Computed values

compound; case; theory; remark; projectile KE after 1.2 fs [eV]; projectile KE after 9.2 fs [eV]; projectile KE after 17.1 fs [eV]; projectile KE after 24.8 fs [eV]; projectile KE after 32.8 fs [eV]; projectile KE after 40.7 fs [eV]
clean (-111) surface of monoclinic HfO2; one impact of a neutral 5 eV O atom, normal impact, in-plane distance from the aim point 0.80 Å for O (depth 1.2 Å) and 1.59 Å for Hf (depth 1.2 Å), sample at 0 K, depths referenced to the topmost host atom, negative outward; r2SCAN molecular dynamics; "the total energy wasn't well conserved; one trajectory, not a mean"; 5.08; 5.20; 5.40; 5.48; 5.16; 1.04